PBEsol+SOC gives the (100) face of EuTiO₃Cl (space group C2/m, #12) (9.3 Å film) a work function of 5.50 eV.

r2SCAN+D3(BJ) predicts that Ge substituting for Ga in Sc3GaCN (space group P-3m1) (1 in 6) has a substitution energy E_sub of -0.56 eV.

r2SCAN+D4 predicts that the (11-20) face of BaAuO₂ (space group R-3m, #166) (8.4 Å film) has a work function of 4.55 eV.

GGA-PBEsol predicts that the (100) surface of MgZrN2 (space group Pnma) (9.6 Å film) has an ionization potential (IP) of 4.27 eV.

HSE06 hybrid DFT predicts that the (100) face of tantalum diarsenide (TaAs₂) (space group I4/mmm, #139) (10.2 Å film) (remark: doubtful: it includes the strain energy of another functional's geometry) has a specific surface energy of 1.38 J m-2.

HISS gives BaNi₂Ga₂ (space group I4/mmm, #139) a density of states within about 0.4 eV of the Fermi energy of 0.489 states/eV per atom.

HSE06 hybrid DFT predicts that MnFeSi (space group P-62m, #189) has a density of states within about 0.2 eV of the Fermi energy of 0.232 states/eV per atom, a degree of spin polarisation around EF of -58.11 % and a largest local spin magnetic moment μ_spin of 3.458 μB.

HSE06+D3(BJ) gives Pd₄Se₇S (space group P3m1, #156) (remark: doubtful: it includes the strain energy of another functional's geometry) an enthalpy of mixing ΔH_mix from the P-3m1 end members PdSe₂ and PdS₂ of 2.767 meV atom⁻¹.

rev-vdW-DF2 gives a substitutional K impurity at the Sr site in SrCa₇ (space group Fm-3m, #225) (1 in 4) a density of states within about 0.4 eV of the Fermi energy of 1.246 states/eV per atom.

DFT-LDA gives a substitutional Te impurity at the P site in BaIr₈P₄ (space group P-1, #2) (1 in 8) a density of states within about 0.4 eV of the Fermi energy of 0.461 states/eV per atom.

GGA-PBEsol predicts that a neutral vacancy on the Te sublattice in K₂BeGeTe₄ (space group I-4, #82) (32-atom cell, from the pure elements) has a defect formation enthalpy ΔHf of 1.07 eV.

optPBE-vdW predicts that Li substituting for Mo in A15 Mo3Ge (space group Pm-3n) (1 in 24) has a substitution energy E_sub of 0.53 eV.

MVS gives a film, in (010) orientation, of osmium ditelluride (OsTe₂) (about 13 Å thick, with Se for the outermost Te) an electron affinity of 4.58 eV.

MVS predicts that a neutral Rb-on-Sr antisite in Rb₂SrCaAs₂ (space group P-4m2, #115) (24-atom cell) has a total magnetization of the cell of 0.999 μB and a largest local spin magnetic moment μ_spin of 0.100 μB.

r2SCAN meta-GGA predicts that a neutral vacancy on the Pt sublattice (next to 4 Fe, 6 Ni and 2 Pt) in Fe₂Pt₃Ni₃ (space group F222, #22) (32-atom cell) has a mean radial displacement of the defect's first coordination shell (positive outward) of -0.055 Å and a largest host-atom relaxation distance of 0.130 Å.

r2SCAN meta-GGA predicts that a substitutional Si impurity at the In site in CuHg₂InS₄ (space group Pmn2₁, #31) (1 in 4) has a substitution energy E_sub of 1.15 eV.